Computed values

DFT (PBEsol) gives chemical (antisite) disorder in AlCu3 (Pmmn) (long-range order parameter 0.00, where 1 is ordered and 0 random) a typical Al–Al nearest-neighbor distance of 2.66 Å, a typical distance d(Al–Cu) to the closest Cu atom of 2.49 Å and a typical Cu–Cu nearest-neighbor distance of 2.53 Å.
DFT (PBEsol) gives vacancies created by randomly removing Al atoms in AlNi (Pm-3m) (6.1 per 100 lattice sites, or 12% of the Al sites) a typical Al–Al nearest-neighbor distance of 2.80 Å, a typical distance d(Al–Ni) to the closest Ni atom of 2.43 Å and a typical Ni–Ni nearest-neighbor distance of 2.76 Å.
DFT (PBEsol) predicts that molybdenum atoms randomly occupying aluminum lattice sites in AlMo3 (Pm-3n) (12.0 per 100 lattice sites, or 48% of the Al sites) has a typical Al–Al nearest-neighbor distance of 4.26 Å, a typical distance d(Al–Mo) to the closest Mo atom of 2.74 Å and a typical Mo–Mo nearest-neighbor distance of 2.47 Å.
DFT (PBEsol) predicts that vacancies created by randomly removing Al atoms in AlIr (Pm-3m) (6.1 per 100 lattice sites, or 12% of the Al sites) has a typical Al–Al nearest-neighbor distance of 2.92 Å, a typical distance d(Al–Ir) to the closest Ir atom of 2.53 Å and a typical Ir–Ir nearest-neighbor distance of 2.92 Å.
DFT (PBEsol) predicts that chemical (antisite) disorder in AlRu (Pm-3m) (long-range order parameter 0.91, where 1 is ordered and 0 random) has a typical Al–Al nearest-neighbor distance of 2.88 Å, a typical distance d(Al–Ru) to the closest Ru atom of 2.56 Å and a typical Ru–Ru nearest-neighbor distance of 2.94 Å.
DFT (PBEsol) predicts that amorphous CuAl (melt-quenched) (remark: a learned potential made the glass) has a typical Al–Al nearest-neighbor distance of 2.71 Å, a characteristic distance from Al to its nearest Cu neighbour of 2.45 Å and a typical Cu–Cu nearest-neighbor distance of 2.47 Å.